First-principles data

| Crystal | Symmetry | Case | Method | Remark | Result |
|---|---|---|---|---|---|
| Na7O2(PO4) | P213 | (100) surface | PBEsol | - | E_surf 0.49 J m⁻² |
| Li3Ga5N6 (4 0 -1) surface | Cm, monoclinic | - | r²SCAN | may be polar | E_surf 1.48 J m⁻² |
| Se4O7 | P21, monoclinic | - | r²SCAN+rVV10 | - | ΔE_f -0.64 eV atom⁻¹ |
| B13C3N12 | P-3m1, trigonal | - | r²SCAN | - | elastic shear modulus 89 GPa; Young's modulus (Y) 218 GPa |